First-principles data

r2SCAN meta-GGA run on dhcp Al (P63/mmc), (0001) facet, film thickness 11.8 Å (remark: doubtful: it includes the strain energy of another functional's geometry) finished: surface energy γ = 0.93 J m-2; vs experiment: Al (Fm-3m): mean surface energy 0.98 J/m² (crystal-vapor)
PBE+D3(BJ) run on β-Si3N4 (P63/m), neutral Li interstitial, 28-atom cell finished: theoretical largest eigenvalue gap in the neighborhood of the Fermi level = 4.131 eV, theoretical energy gap between occupied and unoccupied states = 0.000 eV; vs experiment: undoped Si3N4 (amorphous): band gap 5.0 eV (298 K)